DFT results

BaZnF₄ (Cmc2₁, No. 36)
functional: DFT (r2SCAN)
ion-clamped dielectric constant: 2.43

KNa2ErI6 (C2)
functional: DFT (r2SCAN)
ion-clamped dielectric constant: 3.38

scheelite-type LiBiF₄
functional: PBE0
ion-clamped dielectric constant: 2.67
lowest optical phonon frequency at Γ: 96 cm-1
maximum phonon frequency ω_max at Γ (with NAC): 537 cm-1

BaSc₂(TeO₃)₄ (P1̄, No. 2)
functional: r²SCANh
ion-clamped dielectric constant: 3.51
lowest optical phonon frequency at Γ: -19 cm-1
maximum phonon frequency ω_max at Γ (with NAC): 838 cm-1

Ca₂Ge₃O₈ (C2/m, No. 12)
functional: DFT (r2SCAN)
ion-clamped dielectric constant: 3.41
lowest optical phonon frequency at Γ: 130 cm-1
maximum phonon frequency ω_max at Γ (with NAC): 743 cm-1

cuspidine-type La₄Ga₂O₉
functional: r²SCANh
ion-clamped dielectric constant: 3.56
lowest optical phonon frequency at Γ: 66 cm-1
maximum phonon frequency ω_max at Γ (with NAC): 787 cm-1

In6WO12 (R-3)
functional: hybrid DFT (HSE06)
ion-clamped dielectric constant: 4.45
lowest optical phonon frequency at Γ: 87 cm-1
maximum phonon frequency ω_max at Γ (with NAC): 839 cm-1

Mg₂GaPN₄ (Pmn2₁, No. 31)
functional: DFT (r2SCAN)
ion-clamped dielectric constant: 4.36
lowest optical phonon frequency at Γ: 156 cm-1
maximum phonon frequency ω_max at Γ (with NAC): 1023 cm-1
average frequency of the IR-active modes: 468 cm-1

La2W2O9 (P21/c)
functional: DFT (r2SCAN)
ion-clamped dielectric constant: 4.70
lowest optical phonon frequency at Γ: 53 cm-1
maximum phonon frequency ω_max at Γ (with NAC): 889 cm-1
zero-frequency birefringence: 2.34
ω_min of the polar optical modes: 70 cm-1

Al2CO (R-3m)
functional: DFT (r2SCAN)
ion-clamped dielectric constant: 5.38
lowest optical phonon frequency at Γ: 154 cm-1
maximum phonon frequency ω_max at Γ (with NAC): 931 cm-1
average frequency of the IR-active modes: 388 cm-1

ZnAlAsS (Pmn2₁, No. 31)
functional: r²SCANh
ion-clamped dielectric constant: 6.48
lowest optical phonon frequency at Γ: 35 cm-1
maximum phonon frequency ω_max at Γ (with NAC): 422 cm-1

ZnCoSi₂O₆ (C2/c, No. 15)
functional: HSE06, on the structure from r²SCAN+U
ion-clamped dielectric constant: 3.01